Computed values

Within mBEEF, Ta1 Zn2 (Fd-3m) is found to have a calculated band gap of 0.00 eV. TaNbNi (Fmmm) was studied in hybrid DFT (HSE06), where its calculated band gap equals 0.00 eV. Ba5Sb2OSe (P4/mmm) (on the lattice of Ba5Bi2OSe) was studied in DFT (LDA), where its calculated band gap equals 0.80 eV. Within hybrid DFT (HSE06), Co1 Ir1 Rh1 V1 (Pmmm) (at 8 GPa) is found to have a calculated band gap of 0.00 eV. Hf1 Mo1 N3 W1 (Imm2) was studied in DFT (r2SCAN), where its calculated band gap equals 0.00 eV. S2 Se4 Ti1 Zr2 (P-3m1) was studied in optPBE-vdW, where its calculated band gap equals 0.00 eV. Co2 Fe5 Ni1 (R3m) (+3.6% biaxial strain in the (0001) plane, other dimensions held) was studied in hybrid DFT (HSE06), where its calculated band gap equals 0.00 eV. Within BEEF-vdW, CrPt4AuP (P4/mmm) is found to have a calculated band gap of 0.00 eV. Al6 As3 In2 Sb5 (P3m1) was studied in PBEsol+D3(BJ), where its calculated band gap equals 0.00 eV. chalcopyrite ZnGeAs2 (I-42d) (+3% biaxial strain in the (100) plane) was studied in PBEsol+D3(BJ), where its calculated band gap equals 0.00 eV. In the lab, unstrained ZnGeAs2 (I-42d) shows a band gap of 1.15 eV. Y2Co4Si3P (P4mm) (+1% uniaxial strain along [110]) was studied in PBEsol+DMFT, where its calculated band gap equals 0.00 eV. Fe1 Si2 Ti2 (P4/mbm) (+1% biaxial strain in the (100) plane) was studied in DFT-PBEsol, where its calculated band gap equals 0.00 eV. SiBr3 (hexabromodisilane) (R-3) was studied in PBEsol+D3, where its calculated band gap equals 3.75 eV. ordered Hf0.75Ti0.25O2 (Cmmm) was studied in GW (G₀W₀@r2SCAN), where its calculated band gap equals 3.17 eV. Within DFT (LDA), C6H16B2Cl4N2 (P-1) (+4.5% biaxial strain in the (001) plane, other dimensions held) is found to have a calculated band gap of 5.86 eV. Within GW (G₀W₀@r2SCAN), Tl2MnSnTe4 (I-42m) is found to have a calculated band gap of 1.07 eV.